First-principles data

1. Sr2Rh5Ga4 (Fmmm): r2SCAN meta-GGA interband ε2 (0.5 eV) 104, interband ε2 (0.75 eV) 47, interband ε2 (1 eV) 31, interband ε2 (1.25 eV) 27, interband ε2 (1.5 eV) 19, interband ε2 (2 eV) 12
2. Ni$_4$Hf$_3$Si$_2$ (No. 189): r2SCAN meta-GGA interband ε2 (3 eV) 13, interband ε2 (5 eV) 9.3
3. Mg12Ga6Al (R-3): r2SCAN meta-GGA interband ε2 (0.5 eV) 214, interband ε2 (0.75 eV) 117, interband ε2 (1 eV) 86, interband ε2 (1.25 eV) 60, interband ε2 (1.5 eV) 45, interband ε2 (2 eV) 21
4. half-Heusler SnPtMn: r2SCAN meta-GGA interband ε2 (0.5 eV) 20, interband ε2 (0.75 eV) 30, interband ε2 (1 eV) 20, interband ε2 (1.25 eV) 9.2, interband ε2 (1.5 eV) 4.6, interband ε2 (2 eV) 3.5
5. Zn$_2$Au$_3$ (No. 43): r2SCAN meta-GGA interband ε2 (3 eV) 9.3, interband ε2 (5 eV) 4.0
6. Zn$_6$Mg$_6$Sr (No. 71): r2SCAN meta-GGA interband ε2 (3 eV) 7.1, interband ε2 (5 eV) 2.1
7. Zn$_2$Au$_2$Mg (No. 139): r2SCAN meta-GGA interband ε2 (0.5 eV) 37, interband ε2 (0.75 eV) 37, interband ε2 (1 eV) 58, interband ε2 (1.25 eV) 44, interband ε2 (1.5 eV) 27, interband ε2 (2 eV) 14
8. beta-Zn$_2$BaAs$_2$: r2SCAN meta-GGA interband ε2 (0.5 eV) 0.19, interband ε2 (0.75 eV) 1.8, interband ε2 (1 eV) 1.7, interband ε2 (1.25 eV) 1.4, interband ε2 (1.5 eV) 1.3, interband ε2 (2 eV) 2.2
9. La3Nb2P2N4 (I4/mmm): r2SCAN meta-GGA interband ε2 (0.5 eV) 1.9, interband ε2 (0.75 eV) 2.2, interband ε2 (1 eV) 2.8, interband ε2 (1.25 eV) 4.8, interband ε2 (1.5 eV) 5.1, interband ε2 (2 eV) 10
10. AgMg5S6 (C2/m): r2SCAN meta-GGA interband ε2 (0.5 eV) 14, interband ε2 (0.75 eV) 3.4, interband ε2 (1 eV) 2.9, interband ε2 (1.25 eV) 5.6, interband ε2 (1.5 eV) 4.0, interband ε2 (2 eV) 1.6
11. Al$_6$ZnMg (No. 38): r2SCAN meta-GGA interband ε2 (3 eV) 7.8, interband ε2 (5 eV) 1.3
12. La2YAs3 (I4/mmm): r²SCAN+rVV10 interband ε2 (3 eV) 9.1, interband ε2 (5 eV) 8.2